DFT results

Zr in place of one N atom in the top plane of the N-terminated ε-TaN(10-11) surface, Zr relaxes off the site
functional: rev-vdW-DF2
height of the zirconium atom over the uppermost atoms of the pristine surface: 0.96 Å
off-site relaxation distance of zirconium: 1.59 Å
d_min(Zr–N): 2.20 Å
d_min(Zr–Ta): 2.75 Å
AIM atomic charge q_Zr: 0.65 e
maximum host-atom displacement: 0.17 Å